BiO6ScY2 in R3, no. 146 was studied in DFT (PBEsol), where its density equals 6.233 g/cm³, its mean distance to the nearest neighbour equals 2.171 Å, its lattice constant a equals 5.714 Å, its lattice constant c equals 14.92 Å and its mean distance from the Y site to its 6 nearest neighbours equals 2.274 Å.